First-principles data

crystal & symmetry & system & method & remark & result \\
\hline
Mg₂Ag₂BiSb & No. 74 & - & r2SCAN meta-GGA & doubtful: the cell and its end members may not have kept one structure & energy of mixing from MgAgBi and MgAgSb in the P4/nmm structure 5.916 meV/atom \\
Zr₂VCo₃ & No. 194 & (10-10) slab, 13.0 Å film & HSE06 hybrid DFT & - & work function 3.48 eV \\